Simulation summary

Compound	System	Method	Remark	Result
CH3-terminated amorphous SiO2 (4.1 Si-CH3 nm⁻²)	C atom (in a molecule with no bond to the surface; bonded to 3 H and C; one of 4 alike) of intact adsorbed Si(OEt)4, coverage 0.69 per nm²	HSE06 ΔSCF on r2SCAN+rVV10 geometries	not checked against measurements; one small patch, and a learned potential made the glass	core-level C 1s binding-energy shift (relative to C bonded to 3 H and C in gaseous Si(OEt)4) -1.11 eV
bare Pnma-NiSi(010) (shortest cell edge along b)	C atom (bonded to H and C, and to Si of the surface; one of 2 alike) of intact adsorbed C2H2, coverage 0.89 per nm²	PBEsol ΔSCF on r2SCAN+rVV10 geometries	not checked against measurements; the thin slab distorts; the surface is metastable, as it has a lower form	C 1s core-level shift relative to C bonded to H and C in gas-phase C2H2 (adsorbate-free surface's work function added) -3.39 eV
clean Mo(110)	C atom (bonded to 2 H, O and C) of intact adsorbed BuOH, coverage 0.89 per nm²	r2SCAN ΔSCF on r2SCAN+rVV10 geometries	not checked against measurements	core-level C 1s binding-energy shift (relative to C bonded to 2 H, O and C in gaseous BuOH, after adding the adsorbate-free surface's work function) -0.64 eV; initial-state part of the C 1s shift (relative to C bonded to 2 H, O and C in gaseous BuOH, after adding the adsorbate-free surface's work function) 1.71 eV; final-state (screening) part of the C 1s shift (relative to C bonded to 2 H, O and C in gaseous BuOH, after adding the adsorbate-free surface's work function) -2.35 eV
clean W(110)	C atom (bonded to O and 2 C, and to 2 W of the surface) of intact adsorbed acetylacetone (enol), coverage 0.88 per nm²	r2SCAN ΔSCF on r2SCAN+rVV10 geometries	not checked against measurements	core-level C 1s binding-energy shift (relative to C bonded to O and 2 C in gaseous Hacac, 1.31, 1.38 and 1.49 Å from its heavy neighbours, after adding the adsorbate-free surface's work function) -1.69 eV; initial-state part of the C 1s shift (relative to C bonded to O and 2 C in gaseous Hacac, 1.31, 1.38 and 1.49 Å from its heavy neighbours, after adding the adsorbate-free surface's work function) 1.37 eV; final-state (screening) part of the C 1s shift (relative to C bonded to O and 2 C in gaseous Hacac, 1.31, 1.38 and 1.49 Å from its heavy neighbours, after adding the adsorbate-free surface's work function) -3.06 eV
Si(100)-(2×1) with the dangling bond of every dimer atom saturated by one H	C atom (in C4H12NSi; bonded to 2 H, N and C; one of 2 alike) of the adsorbed product of the step Si-H* + SiH2(NEt2)2 → Si-SiH2(NEt2)* + HNEt2, coverage 0.85 per nm²	r2SCAN ΔSCF on r2SCAN+rVV10 geometries	not checked against measurements; the product may have lower forms	core-level C 1s binding-energy shift (relative to C bonded to 2 H, N and C in gaseous SiH2(NEt2)2) -0.66 eV; initial-state part of the C 1s shift (relative to C bonded to 2 H, N and C in gaseous SiH2(NEt2)2) 0.46 eV; final-state (screening) part of the C 1s shift (relative to C bonded to 2 H, N and C in gaseous SiH2(NEt2)2) -1.12 eV
cubic diamond (C)	In_C, charge -1, atom: C with 3 C at 1.49 Å and 1 In at 1.90 Å, 1.9 Å from the defect	HSE06 ΔSCF on r2SCAN geometries	such values missed their lab check	EB(C 1s) − EB(C 1s, perfect crystal) -3.11 eV
bare β-Si3N4 (0001) surface	C atom (in C2H3O; bonded to O and C, and to N of the surface) of reacted acetic acid (split into C2H3O (on N and Si) and OH (on Si)), coverage 0.67 per nm²	r2SCAN ΔSCF on r2SCAN+rVV10 geometries	not checked against measurements; the surface is metastable, as it has a lower form; other products may be lower; less sure, as electrons probably drifted into a level that the hole pulls down	C 1s core-level shift (CLS) from the line of C with bonds to 2 O and to C in gas-phase AcOH -1.32 eV; C 1s BE shift due to final-state effects (ref. C bound to 2 O and C in AcOH vapour) -3.16 eV
pristine RuAl (110) facet	C atom (in C4F3; bonded to C, and to 2 Ru and Al of the surface) of reacted hexafluorobutadiene (split into 3 × F (on Al and Ru) and C4F3 (on Al and Ru)), coverage 1.00 per nm²	r2SCAN ΔSCF on r2SCAN+rVV10 geometries	not checked against measurements; other products may be lower	C 1s core-level shift relative to C bonded to 2 F and one C in gas-phase C4F6 after adding the work function of the adsorbate-free surface -8.09 eV; carbon 1s binding energy shift excluding final-state relaxation (measured from C with 2 F and one C as bonded neighbours in C4F6 vapour, aligned to the vacuum level by adding the adsorbate-free work function) -3.94 eV; final-state contribution to the C 1s core-level shift relative to C bonded to 2 F and C in gas-phase C4F6 after adding the work function of the adsorbate-free surface -4.15 eV